## Ti3SiO8 (space group Immm)
r2SCAN results
mean bond length at the Si site for 6-fold coordination: 1.811 Å